DFT results

finite-field PBEsol predicts that those unreacted O-H bonds that were held in place (4 per cell) around the step O-H* + SiMe3(OMe) → O-SiMe2(OMe)* + CH4 on alpha-cristobalite SiO₂ (101) surface carrying 4.9 × 10¹⁴ single silanols/cm² (1.6 nm² cell) (remark: not checked against measurements; each bond is taken as a local mode) has a total IR intensity of their stretching modes before the reaction step (electric field normal to the surface) of 24 km/mol.